Computed values

silicon-I, iridium interstitial defect, charge 0, spin 1/2, about Cs symmetry, nucleus: Si with 4 Si at 2.33 to 2.37 Å, 2.33 Å from the atom with the most spin by DD-PBE0 on HSE06 geometries → net spin within the atom's Voronoi cell 0.012 electrons
monoclinic hafnia [P2_1/c], native oxygen interstitial, charge +1, spin 1/2, about C1 symmetry, nucleus: Hf with 8 O at 2.08 to 2.28 Å, 2.17 Å from the atom with the most spin by PBEsol on HSE06 geometries → net spin within the atom's Voronoi cell -0.009 electrons
α-quartz SiO2 [P3221], Al on Si's site next to C on Si's site, charge 0, spin 1/2, about C1 symmetry, nucleus: C with 3 O at 1.24 to 1.30 Å, part of the defect, 2.52 Å from the atom with the most spin by r2SCAN on HSE06 geometries → net spin within the atom's Voronoi cell -0.001 electrons
4H-silicon carbide [P6_3mc], hydrogen interstitial defect, 4H polytype, charge 0, spin 1/2, about C3v symmetry, nucleus: Si with 4 C at 1.89 to 1.91 Å and 1 H at 1.94 Å, 1.94 Å from the atom with the most spin, mean of 3 alike by DD-PBE0 on HSE06 geometries (remark: this charge is never the stable one) → net spin within the atom's Voronoi cell 0.016 electrons